## monoclinic ZrO$_{2}$ (P2$_{1}$/c), C$_{\mathrm{O}}$–Ti$_{\mathrm{Zr}}$ center, ground-state configuration in each charge state
r²SCAN results
remark: not checked against measurements
lowest diagonal component of the elastic dipole tensor in its principal axes, for charge state +2 and a Fermi level at the valence band edge (positive if it swells the crystal): -7.5 eV
intermediate principal value of the force dipole tensor (elastic dipole, positive for dilation of the crystal) in the +2 charge state, E$_{F}$ at the valence band top: -6.4 eV
largest eigenvalue of the defect force-dipole tensor at charge +2, with the Fermi level at the valence band edge (positive when the defect expands the lattice): 1.8 eV

## Mo$_{2}$C (Pbcn), Ga diffusion via vacancies, on the Mo site, paired with a V_Mo, axes a < c < b
optB86b-vdW on r2SCAN geometries results
remark: not checked against measurements; activation energies built on it missed their lab check
migration barrier within the (010) plane: 2.95 eV
upper-bound activation energy for migration in three dimensions: 2.95 eV
peak energy of the highest impurity–vacancy exchange step, measured from the most strongly bound impurity–vacancy pair: 0.75 eV

## a-SiO$_{2}$ surface, OH coverage 4.1 nm⁻², reaction O-H* + O-TiI3* → (O)2TiI2* + HI (later ligand exchange; following O-H* + TiI4 → O-TiI3* + HI; the grafted Ti is bonded to one O and one OH of the surface), 1.45 nm² slab cell
RPBE//r2SCAN+rVV10 results
remark: r2SCAN+rVV10 missed its lab check on barriers; one patch of a glass that a learned potential made
forward activation energy: 0.36 eV
reverse barrier height with respect to the products in their adsorbed state: 0.45 eV

## the reaction Al(CH3)2* + CuI* → Al(CH3)2I* + Cu* on Al/Cu-terminated η2-CuAl(001) (axes b < c < a)
r2SCAN+rVV10//rev-vdW-DF2 results
remark: this method puts whole depositions too far uphill
reaction energy with each species adsorbed separately: 0.40 eV

## zinc-blende SiGe, Vac$_{\mathrm{Ge}}$–O$_{\mathrm{i}}$ center, alloy with ordered site occupancy, spin-only moment 1 μ_B at charge state -1, 0 μ_B at charge state -2
DD-r2SCAN results
remark: the same atoms are lower as another defect; such values missed their lab check
energy released on relaxing charge state -1 from the equilibrium geometry of charge state -2 to its own: 0.15 eV
S (q = -1, from the q = -2 geometry): 9.8
effective mode energy in charge state -1, one-dimensional -1/-2 configuration coordinate: 15 meV
energy released on relaxing charge state -2 from the equilibrium geometry of charge state -1 to its own: 0.15 eV
S (q = -2, from the q = -1 geometry): 9.9
effective mode energy in charge state -2, one-dimensional -1/-2 configuration coordinate: 15 meV

## hexagonal La$_{2}$O$_{3}$(0001) hydroxylated to 10.0 OH/nm², reaction O-AlMe2* + H2O → O-AlMe(OH)* + CH4 (co-reactant's ligand exchange; following O-H* + AlMe3 → O-AlMe2* + CH4; the grafted Al is bonded to one O and one OH of the surface), 1.20 nm² slab cell
transition-state theory on RPBE//r2SCAN+rVV10 results
remark: r2SCAN+rVV10 missed its lab check on barriers; a higher saddle may lie on the way; the barrier may be largely the molecule's release from another site
log10 k$_{ads}$→TS (k in s⁻¹) at 400 °C: 4.6

## bare Ta(110), surface Ta atom (bonded to 10 Ta, and to Al of the adsorbate; level with the adsorbate-free surface's top heavy atom; one of 2 alike) beside the adsorbed product of the step AlMe2* → AlMe* + Me* (earlier: AlMe3 monomer dissociates at its bond to Me), coverage 0.81 per nm²
r2SCAN ΔSCF on r2SCAN+rVV10 geometries results
remark: its lab check passed, but had no case like this; the product may have lower forms
Ta 4f7/2 core-level binding energy relative to E$_{F}$ (calibrated against one experimental peak): 21.67 eV
ΔBE(Ta 4f7/2) vs. the substrate peak: 0.10 eV
initial-state part of BE(Ta 4f7/2) − BE(substrate Ta 4f7/2): 0.16 eV
Ta 4f7/2 final-state shift vs. the substrate line: -0.06 eV

## alpha-Al$_{2}$O$_{3}$, C$_{\mathrm{Al}}$–Zn$_{\mathrm{Al}}$ center, charge +1, spin 1/2, about C1 symmetry, nucleus: Al with 6 O at 1.83 to 1.99 Å, 1.83 Å from the atom with the most spin
HSE results
remark: the isotropic part lacks core polarization
principal ²⁷Al hyperfine coupling of smallest magnitude: -23.1 MHz
principal ²⁷Al hyperfine coupling of second-largest magnitude: -26.7 MHz
largest-magnitude principal value of the ²⁷Al hyperfine tensor: -27.5 MHz

## rock salt-type AlN:Ga,Gd (8.33% Ga, 8.33% Gd, relative to all cations), σ = 0, single SQS configuration, Al$_{40}$Ga$_{4}$Gd$_{4}$N$_{48}$
HSE06 on r2SCAN+rVV10 geometries results
remark: this method missed its lab check; 4f levels left out
computed band gap E$_{g}$ (counting any defect levels): 4.0 eV

## IrAl (Pm-3m), suspended 2.44 nm diameter [100]-oriented nanowire, modeled as a periodic Al$_{52}$Ir$_{52}$ cell of 104 atoms
PBEsol on rescaled r2SCAN geometries results
remark: this method missed its lab check on elements' work functions
work function Φ: 4.35 eV

## tellurobismuthite (Bi$_{2}$Te$_{3}$), N$_{\mathrm{i}}$, using elemental reference phases for the atomic chemical potentials
HSE results
remark: a lower state may be missing; not checked against measurements
formation energy ΔE$_{f}$ with the Fermi level at the center of the bandgap: 2.92 eV
favored charge state for the Fermi level at the gap center: -1 e
formation energy in the 0 charge state with the Fermi level at the valence band maximum: 3.25 eV
formation energy in the -1 charge state with the Fermi level at the valence band maximum: 3.35 eV

## HfZrO$_{4}$ (Pc), N$_{\mathrm{i}}$, spin magnetic moments of 1 and 0 μB in charge states -2 and -3, respectively
r²SCAN results
remark: one charge is never the lowest (negative U); the same atoms are lower as another defect; such energies were too low in their lab check
vertical photoluminescence energy for electron capture at charge -2: 0.86 eV
vertical optical transition energy for electron ionization at q = -3: 3.73 eV

## Ga$_{7}$AlAs$_{8}$ (F-43m), Ir$_{\mathrm{Al}}$, ordered alloy, chemical potentials referenced to the elemental phases
HSE results
remark: a hybrid suits this metal reservoir poorly; not checked against measurements
formation energy in the +2 charge state with the Fermi level at the valence band maximum: 2.03 eV
formation energy in the -1 charge state with the Fermi level at the valence band maximum: 3.71 eV

## earliest intermediate in the cleavage of the Ge-Si bond joining GeH$_{2}$(OH) to SiH$_{3}$ (a SiGe cluster model) by aqueous OH⁻ accompanied by N(CH$_{3}$)$_{4}$⁺, 3 further explicit waters, etchant at 1 mol/L, its parts already together, associative path; at this point: adduct
B3LYP-D4/C-PCM results
Ge-Si bond distance (bond to the leaving group): 2.385 angstrom

## otherwise H-terminated Ge(110), reaction SnCl3* + H* → SnCl2* + HCl(g) (elimination from an adsorbed fragment; the group's Cl leaves with the other site's H) at two bonded surface atoms (Ge-SnCl3 and Ge-H), 1.36 nm² slab cell
HSE06-D3(BJ)//r2SCAN+rVV10 results
remark: not checked against measurements; the path's product lies well above the lowest
reaction energy to the separated products: 2.04 eV

## TaN (P-62m), Br trapped at a vacancy of N, Br next to 5 Ta and 6 N
r2SCAN+rVV10 on rescaled r2SCAN geometries results
remark: not checked against measurements; the small cell strains the interstitial, raising its energy
interstitial Br–vacancy binding energy without zero-point correction (positive = attractive): 3.62 eV
Br–vacancy binding energy (relative to interstitial Br, positive for attraction, with r2SCAN ZPE correction): 3.62 eV

## HCOOH(ads) → HCOO(ads) + H(ads) on chd-precovered (1.2 nm⁻²) Ru(10-15), 1.69 nm² cell, chd: 1,3-cyclohexadiene
RPBE//rev-vdW-DF2 results
remark: any barrier to entering the layer is left out
energy of the activated complex relative to the reactant in the gas phase: -0.16 eV

## GaN with SiO$_{2}$ films on its polar faces, Ga atom (bonded to 2 N at 1.89 to 1.95 Å and 2 O at 1.96 to 2.00 Å; 2.0 Å from the defect's centre; 0.8 Å into the GaN from the interface at the Ga face (0001) of GaN) at an N vacancy (charge +1; 1.3 Å into the GaN from the interface at the Ga face (0001) of GaN) in a stack
HSE06 ΔSCF results
remark: atoms' shifts narrowly missed their lab check; one small model of the interface; atoms move off their sites
defect-induced shift in the Ga 2p binding energy of the same atom: 0.81 eV

## substitutional N at the Si site near the interface between SiO$_{2}$ and the polar faces of 4H-SiC, 0.6 Å from the SiO$_{2}$/4H-SiC(000-1) interface (C face, interface 2), on the SiC side, site bonded to 4 C
TASK results
remark: one site in one model; includes a wider rearrangement of the stack; its depth differs with its charge; the same calculation in HSE06 missed its lab check
effective correlation energy U_eff at charge state +2: 0.37 eV
effective correlation energy U_eff at charge state +1: 3.02 eV

## amorphous indium-zinc oxide (2:1 In:Zn), O atom (bonded to 3 In; 3.68 Å from the defect) at interstitial H (charge +1; as a hydroxyl; nearest metals Zn at 2.3 Å, In at 2.6 Å, In at 2.7 Å, In at 2.8 Å and In at 3.0 Å)
r²SCAN results
remark: not checked against measurements; a learned potential made the glass; without the cell's charged background, about 0.2 eV higher per unit of positive charge; with the core hole its sign may differ
initial-state oxygen 1s core-electron binding energy minus its mean value in the film without defects: 0.24 eV
defect-induced initial-state shift in the O 1s binding energy of the same atom: 0.23 eV

## S-covered Si(100) at 3.4 S atoms/nm², starting from the clean p(2×2) buckled-dimer surface, reaction 1/2 S2(g) → S(surface), lateral cell area of 1.18 nm²
r2SCAN+rVV10 results
remark: this method missed its lab check on metals; a rebuilt layer, which a real surface needn't reach
ΔE$_{r}$ averaged over coverage from 0 to this value: -2.47 eV
mean energy of reaction for raising the coverage from 1.7 per nm² to this value: -2.39 eV

## clean (110) InP, reaction Bi(CH3)3(g) → Bi(CH3)2* + CH3* (dissociative adsorption; Bi(CH3)2 goes to the P atom and CH3 to the In atom) at two bonded surface atoms (bare In and bare P), periodic cell with a 1.47 nm² cross section
transition-state theory on r2SCAN+rVV10 results
remark: this method missed its lab check on barriers
base-10 logarithm of the forward reaction rate (s⁻¹ per vacant site) for the gaseous reactant at 1 Torr and 400 °C: -2.7
base-10 logarithm of the forward reaction rate (s⁻¹ per vacant site) for the gaseous reactant at 1 Torr and 550 °C: -2.0
base-10 logarithm of the forward reaction rate (s⁻¹ per vacant site) for the gaseous reactant at 1 Torr and 700 °C: -1.5
log10 surface reaction rate constant (s⁻¹, from the adsorbed state, 400 °C): 2.5
log10 surface reaction rate constant (s⁻¹, from the adsorbed state, 550 °C): 4.3
log10 surface reaction rate constant (s⁻¹, from the adsorbed state, 700 °C): 5.5

## 4H-SiC, Sc$_{\mathrm{Si}}$–H$_{\mathrm{i}}$ center, ground-state configuration in each charge state
HSE results
remark: not checked against measurements
lowest principal value of the force dipole tensor at defect charge q = 0 (positive when it dilates the crystal): 12.0 eV
P$_{2}$ (q = 0), elastic dipole tensor eigenvalue with P$_{1}$ ≤ P$_{2}$ ≤ P$_{3}$ (positive for expansion): 16.9 eV
largest eigenvalue of the defect force-dipole tensor at charge 0 (positive when the defect expands the lattice): 18.4 eV

## surface reaction NH$_{2}$(ads) + O(ads) → NH(ads) + OH(ads) on Hf/N-terminated HfN(100)
optB88-vdW//rev-vdW-DF2 results
remark: not checked against measurements
reaction energy with each species adsorbed separately: 0.45 eV